Calculated properties

Formula & Symmetry & Theory & Remark & Result \\
\hline
CuFeAlO$_{4}$ & P4$_{1}$22 & r2SCAN+U & - & electrons per atom (filled shells, O 2p) 5.2; band centre from the valence band top (filled shells, O 2p) -3.40 eV \\
Ca2SbAs2 & P4/mbm & r2SCAN+rVV10 & - & colour CIELAB (L*) 74; colour CIELAB (a*) -3; colour CIELAB (b*) -3; colour CIELAB (C*) 4 \\
CuMgScS$_{3}$ & P2$_{1}$/m & DFT (r2SCAN) & - & mean electron effective mass 0.59 electron masses \\
La$_{3}$Ga$_{4}$Si$_{2}$ & C2/m & DFT (r2SCAN) & - & wavelength (dip in reflectance) 490 nm; reflectance (dip in reflectance) 41 % \\
Fe$_{2}$Ni$_{5}$Rh$_{4}$ & C2/m & DFT (r2SCAN) & - & mean Bader basin volume (Fe) 10.3 Å³; mean Bader basin volume (Ni) 11.0 Å³; mean Bader basin volume (Rh) 14.7 Å³ \\
RbMgCd$_{3}$Sb$_{3}$ & Pmm2 & hybrid DFT (HSE06) & - & computed band gap 0.49 eV \\
C18H18CoN4O6 & P-1 & r2SCAN+rVV10 & - & elastic constant (C45) -1.5 GPa; elastic constant (C46) -2.7 GPa; elastic constant (C56) 1.4 GPa \\
CeZnAsN & R$\bar{3}$m & DFT (r2SCAN) & - & elastic constant (C11) 172 GPa; elastic constant (C12) 68.2 GPa; elastic constant (C13) 52.8 GPa; elastic constant (C33) 160 GPa; elastic constant (C44) 42.6 GPa; elastic constant (C14) 2.8 GPa \\
TiPtAl & P6$_{3}$/mmc & DFT (r2SCAN) & - & states at Fermi level with spin-orbit coupling 0.36 per eV per atom; cohesive energy with spin-orbit coupling 5.42 eV/atom \\
LiZn$_{2}$GaSe$_{4}$ & I$\bar{4}$2m & DFT (r2SCAN) & - & mean electron effective mass 0.19 electron masses \\
C$_{30}$H$_{20}$Co$_{2}$N$_{6}$O$_{8}$ & P$\bar{1}$ & r2SCAN+rVV10 & - & shear modulus 8.6 GPa; Young's modulus 22.3 GPa; Poisson ratio 0.29; density 1.85 g/cm³; hydrostatic bulk modulus 15.7 GPa; universal anisotropy index 4.6 \\
AgCuF$_{3}$ & C2/m & DFT (r2SCAN) & - & formation energy -1.56 eV per atom \\
Ti$_{6}$MnIn$_{2}$ & P$\bar{6}$2m & DFT (r2SCAN) & - & plasma frequency 0.84 eV; rms Fermi velocity 1.36 ×10⁵ m/s; resistivity times mean free path 103 ×10⁻¹⁶ Ω m²; lowest plasma frequency 0.81 eV; highest plasma frequency 0.88 eV; resistivity times mean free path along best axis 102 ×10⁻¹⁶ Ω m² \\
Ca6Au5 & Immm & DFT (r2SCAN) & - & interband ε2 (0.5 eV) 107; interband ε2 (0.75 eV) 52; interband ε2 (1 eV) 24; interband ε2 (1.25 eV) 15; interband ε2 (1.5 eV) 8.1; interband ε2 (2 eV) 2.9 \\
ordered Mg$_{0.5}$Hg$_{0.5}$Se & Pna2$_{1}$ & r2SCAN+rVV10 shifted to the HSE06 gap & - & computed onset above band gap 0.05 eV; onset of direct absorption at 10 per μm 2.87 eV; direct absorption at 589 nm 4.7 per μm; efficiency of an ideal solar cell 0.5 μm thick by direct absorption 26.3 % \\
Li$_{2}$NdTmSe$_{4}$ & P2/m & hybrid DFT (HSE06) & 4f levels left out & computed band gap 2.24 eV \\